Calculated properties

[DFT (PBE)] Ga6PNAs3Sb (Cm): mass density = 5.141 g/cc, average nearest-neighbour interatomic distance = 2.326 Å, a = 17.13 Å, unit-cell edge length b = 3.955 Å, unit-cell edge length c = 7.937 Å, β (conventional cell) = 103.3 deg
[PBE+D3(BJ)] GaInSe2 (Pm), free-standing 2D crystal, 2 ML: energy of cleavage = 0.31 J m-2
[DFT (PBEsol)] B20 NiSi (P213), (001) surface, 6.7 Å film: average nearest-neighbour interatomic distance = 2.299 Å, geometric slab thickness excluding atomic radii = 5.305 Å, shortest interatomic distance = 2.267 Å
[DFT (PBE)] AlBN2, (11-20) film, about 7 Å thick, with As for the outermost N: valence band maximum below the vacuum level = 5.22 eV
[DFT (r2SCAN)] GaAl4As3Sb2 (R3m), (11-20) surface, 4.2 Å film: γ_surf = 0.55 J m-2
[hybrid DFT (HSE06)] Al2PSb (R3m), neutral V_P center, supercell of 28 atoms (remark: doubtful: the step to a band edge, which was taken from another method's bands, may not hold here): calculated largest E_g near the Fermi energy = 0.319 eV, calculated HOMO-LUMO energy gap ΔE_HL = 0.000 eV
[PET-MAD-S 1.6 (machine-learned potential)] AuPt3 (Pm-3m): bulk modulus K = 197 GPa
[DFT (PBE)] C40 TaSi2, (0001) facet, d_slab = 8.8 Å: work function φ = 4.22 eV [observed: TaSi2 (P6222): work function = 4.71 eV (298 K)]
[DFT (PBEsol)] AgKTe (P4/nmm), (100) facet, d_slab = 14.2 Å: EA = 2.70 eV
[DFT (PBEsol)] CuGaInO4 (R3m) (remark: doubtful): density of electronic states g(E) within roughly 0.4 eV on either side of the Fermi level = 0.279 states/eV per atom, spin polarization ratio near the Fermi energy = -59.66 %
[HSEsol] W4S3O5 (Cm): calculated E_g (direct) = 2.010 eV
[DFT (PBEsol)] Ba6LiNaN2 (P-6m2): a = 8.256 Å, unit-cell edge length c = 6.843 Å, mass density = 3.625 g/cc, average nearest-neighbour interatomic distance = 2.991 Å, mean bond length at the Ba site for 2-fold coordination = 2.705 Å